* BeCd3Se2Te2 (P3m1, No. 156): PBE+D3 electron band mass 0.08 m0
* calcite CaCO3 (R-3c): DFT-PBE electron band mass 1.80 m0